crystal  space group  theory  result
CsVI3  #221  r2SCAN+rVV10  mh* along the heaviest direction 3.10 m_0; separation ΔE between the top valence band and the next lower band at the hole band edge 0.00 eV; minimum energy separation to the next conduction band for states near the CBM 0.05 eV; smallest separation ΔE_min to the next band for near-edge hole states 0.00 eV
silver niobate  #221  r²SCAN  mh* along the heaviest direction 1.85 m_0; separation ΔE between the top valence band and the next lower band at the hole band edge 0.58 eV; minimum energy separation to the next conduction band for states near the CBM 0.85 eV; smallest separation ΔE_min to the next band for near-edge hole states 0.33 eV; abs(Ec↑ − Ec↓) 0.00 eV; energy separation between the VBM and the opposite-spin valence band edge 0.00 eV